Calculated properties

ωB97M-V/SMD//B3LYP-D4 with no outer waters run on [Fe(C₆H₆O₇)(H₂O)₃]⁰(aq), octahedral, quintet, ligand bound by 1 alcohol OH and 2 carboxyl O, protonated at carboxyl O and coordinated alcohol O; ligand, in any protonation state: citrate finished: lowest Fe–O(carboxyl) Wiberg bond index = 0.17, largest iron–carboxyl oxygen Wiberg bond order = 0.24, WBO(Fe–OH, ligand alcohol) = 0.12, Fe–O(water) Wiberg bond order = 0.15